## orthorhombic BaSr2O3 (space group Immm)
TASK results
calculated band gap: 4.0 eV

## rhombohedral SrCaU2O8 (space group R-3m)
hybrid DFT (HSE06) results
calculated least direct gap: 3.78 eV